Computed values

Crystal  Space group  Theory  Remark  E_form [eV/atom]
ordered In0.4Al0.6P0.6As0.4  Imm2  r2SCAN+D3(BJ)-ATM  -  -0.5
BaCaCdPBi  Cmc21  TM  doubtful: it includes the strain energy of another functional's geometry  -0.8
Hf2TaS3Se3  R3  r2SCAN-L  doubtful: it includes the strain energy of another functional's geometry  -1.4
NiBiO4  I41md  HSE06  doubtful: it includes the strain energy of another functional's geometry  -0.8
TiNiSi-type MnCoGe  -  HSE06  doubtful: it includes the strain energy of another functional's geometry  -0.1
lead metastannate  R-3  SevenNet-0 (machine-learned potential)  -  -1.5
Ge5S6  C2/m  LDA  doubtful: it includes the strain energy of another functional's geometry  -0.4
La2Ni4Sb2CN  C2/m  LDA  doubtful: it includes the strain energy of another functional's geometry  -0.6